Calculated properties

[r²SCAN+rVV10] α-quartz SiO₂(101̄0) with a vicinal silanol density of 7.6 nm⁻², etch step (*O)3Si(OH) + HF(g) + HF(g) → (*O)2SiF(OH) + *OH + HF(g) (HF breaking the Si-O back bond, with a second HF as the proton's relay), 1.31 nm² surface cell (remark: not checked against measurements): simultaneous adsorption energy of both reactant molecules (below zero when bound) = -1.18 eV, ΔE (separated reactants → separated products) = 1.32 eV, ΔE on going from isolated reactants to isolated products at the preferred site among those tested = -0.46 eV, E(adsorbed products) − E(separated reactants) = 0.51 eV
[r²SCAN+rVV10] AlN(10-10), with one NH2 on each top Al and one H on each top N, reaction N-AlCl2* + NH3 + NH3 → N-AlCl(NH2)* + NH3·HCl (co-reactant's ligand exchange; following N-H* + AlCl3 → N-AlCl2* + HCl; the grafted Al is bonded to one N and two NH2 of the surface), 0.93 nm² cell (remark: not checked against measurements): Eco-ads (both molecules, before reaction), negative if bound = -0.95 eV
[HSE06-D3(BJ)//r²SCAN+rVV10] amorphous Si3N4 with 4.3 F and 4.3 NH per nm², etch step (*N)2(*NH)SiF + HF(g) + HF(g) → (*N)2SiF2···*NH2 + HF(g) (HF adding across the Si-N back bond (to *NH), with a second HF as the proton's relay), at the Si that starts bonded to F at 1.59, N at 1.69, N at 1.80 and N at 1.84 Å, 1.16 nm² cell (remark: not checked against measurements; one patch of a glass that a learned potential made; one site of one small amorphous model; the surface is metastable, as it has a lower form): simultaneous adsorption energy of both reactant molecules (below zero when bound) = -1.07 eV
[ωB97M-V//r²SCAN+rVV10 with a CCSD(T) cluster correction] Ge(111) with a full layer of F, one on each top Ge atom, etch step (*Ge)3GeF + H2O(g) + H2O(g) → (*Ge)3Ge(OH) + HF(g) + H2O(g) (H2O replacing F, with a second H2O as the proton's relay), 1.25 nm² surface cell (remark: not checked against measurements): joint adsorption energy of both molecules prior to reaction, with negative values for bound states = -0.94 eV, ΔE_rxn (separated reactants → separated products) = 0.06 eV, reaction energy to the adsorbed products, referenced to the separated reactants, excluding desorption = -1.02 eV, total desorption energy of both gaseous products = 1.09 eV
[r²SCAN+rVV10] HfO₂(001) in the monoclinic phase, hydroxylated with 7.6 bridge-site OH per nm², etch step *Hf + *OH + HF(g) + NH3(g) → *Hf-F + H2O(g) + NH3(g) (HF turning OH into H2O, with NH3 as the proton's relay), 1.06 nm² surface cell (remark: not checked against measurements): joint adsorption energy of both molecules prior to reaction, with negative values for bound states = -1.28 eV, ΔE_rxn (separated reactants → separated products) = 0.49 eV, energy of the separated products relative to the separated reactants, at the most favourable site found = -0.47 eV